| crystal | space group | case | functional | electronic DOS in a window of about ±0.4 eV centered on the Fermi energy [states/eV per atom] |
|---|---|---|---|---|
| Mg3RuZn8 | P3m1 | - | HSE06 | 0.200 |
| ScPt5Pd2 | I4/mmm | neutral Pt-on-Pd antisite, 32-atom cell | SOGGA | 0.914 |
| YPdSn | P31m | neutral Pd-on-Y antisite, 27-atom cell | HSE06 | 0.399 |
| La2Ag4ZnGa3 | P-4m2 | neutral vacant gallium site (4-fold site), 30-atom cell | LDA | 0.651 |